First-principles data

| Crystal | Symmetry | Functional | DOS at the Fermi level [per eV per atom] |
|---|---|---|---|
| Ti3PO | Cmcm, No. 63 | DFT-r2SCAN | 0.53 |
| Fe4CuAl5 | P4/mmm, No. 123 | DFT-r2SCAN | 0.37 |
| SrGa4Al3 | P4/mmm | DFT-r2SCAN | 0.27 |
| Ag3FeCl2F6 | C2/m, No. 12 | r²SCAN+U | 0.20 |
| WNi3Rh | P2_1/m, No. 11 | DFT-r2SCAN | 0.80 |
| ScRu2Si | Fm-3m | DFT-r2SCAN | 0.85 |
| La3ZnGa2 | P4/mmm, No. 123 | DFT-r2SCAN | 0.76 |
| Sr2MgPt | Cmcm, No. 63 | DFT-r2SCAN | 0.67 |
| Ti4NbCo | C2/m, No. 12 | DFT-r2SCAN | 1.09 |
| Ca2HfRh5Si2 | P4/mbm | DFT-r2SCAN | 0.27 |
| LaZn10Al2 | Fmmm | DFT-r2SCAN | 0.26 |
| Zr3V2Ga6 | Pmmn, No. 59 | DFT-r2SCAN | 0.40 |